First-principles data

r2SCAN with spin–orbit coupling gives MnZrO4 [P2/c] a Mn orbital moment for magnetization along the b axis of -0.018 Bohr magnetons and a Mn orbital moment for magnetization along [−0.10 0 1] of -0.015 Bohr magnetons.
r2SCAN+rVV10 predicts that cobalt(111) (Fm-3m) on boron phosphide (111)B (F-43m) (remark: this method failed a lab check: work of separation) has a work of interfacial separation of 2.61 J/m^2.